DFT results

[GAM] Ba2Ag4Sn3Bi (P-4m2, no. 115): volume = 31 Å³ per atom
[r²SCAN-L] TiCuB (Cmcm, no. 63): density of states within about 0.2 eV of the Fermi level = 0.365 states/eV per atom, energy relative to the P-3m1 structure = -157.4 meV/atom
[DFT (r2SCAN)] Ga4AlInN6 (Cmmm, no. 65), uniaxially strained by +1.6% along [001], zero transverse strain: energy relative to the unstrained cell = 2.588 meV/atom, uniaxial stress, positive in tension = 5.112 GPa
[DFT (PBEsol)] Ca3CoO (Pm-3m, no. 221), two-up, one-down spin sequence: mean distance to the nearest neighbour = 2.531 Å